Compound, Case, Functional, Remark, Formation energy referenced to solid Rh and gas-phase CH₄ and H₂ [eV]
Rh(chd) adsorbed on Rh(100), "chd: 1,3-cyclohexadiene", RPBE//rev-vdW-DF2, the same calculation in rev-vdW-DF2 missed its lab check, 6.91